Simulation summary

| Formula | Space group | Method | Result |
|---|---|---|---|
| K3Pu2O5F2 | I4/mmm | r2SCAN | nearest neighbours (Pu–O) 2.14 Å; nearest neighbours (Pu–F) 2.30 Å; nearest neighbours (K–F) 2.60 Å; nearest neighbours (K–O) 2.89 Å |
| Tl2AgMnCl6 | I4/m | r2SCAN+U+rVV10 | nearest neighbours (Mn–Cl) 2.42 Å; nearest neighbours (Ag–Cl) 2.56 Å; nearest neighbours (Tl–Cl) 3.30 Å |
| Ca2NiIrSn2 | Ibam | r2SCAN | nearest neighbours (Ni–Sn) 2.58 Å; nearest neighbours (Ir–Sn) 2.69 Å; nearest neighbours (Ca–Ir) 3.06 Å |
| RbHoCdBr6 | P-31c | r2SCAN+rVV10 | nearest neighbours (Cd–Br) 2.78 Å; nearest neighbours (Ho–Br) 2.78 Å; nearest neighbours (Rb–Br) 3.36 Å |